PBE0 gives HfSi2GeO8 (P-1) (remark: doubtful: it includes the strain energy of another functional's geometry) an alloy formation enthalpy from the C2/m parent compounds Hf3GeO8 and Si3GeO8 of 84.78 meV atom⁻¹.